1. orthorhombic Cs2AuBi (Cmcm, No. 63): r2SCAN+rVV10 calculated band gap E_g 1.17 eV
2. CsAu3Te2 (R3m): HSE06 hybrid DFT calculated band gap E_g 2.11 eV
3. PdCl2 (P42/nmc): HSE06 hybrid DFT calculated band gap E_g 0.97 eV
4. FeAuO2 (R-3m): r2SCAN meta-GGA calculated band gap E_g 0.38 eV
5. Li4Ba3Si2N6 (C2/m): HSE06 hybrid DFT calculated band gap E_g 2.66 eV
6. rhombohedral CsGeCl3: r2SCAN meta-GGA calculated band gap E_g 2.37 eV
7. MgZnSeS (I212121): r2SCANh calculated band gap E_g 3.43 eV
8. cubic Sc6ZnSiO2 (Fm-3m, No. 225): HSE06 hybrid DFT calculated band gap E_g 0.00 eV
9. tetragonal Na2FeHfS4 (I-4, No. 82): HSE06 hybrid DFT calculated band gap E_g 3.17 eV
10. orthorhombic PdPt2I6 (Pnnm, No. 58): HSE06 hybrid DFT calculated band gap E_g 1.58 eV
11. orthorhombic AgTaI6 (C2221, No. 20): HSE06 hybrid DFT calculated band gap E_g 1.46 eV
12. Li3RuO4 (I-43m): HSE06 hybrid DFT calculated band gap E_g 2.71 eV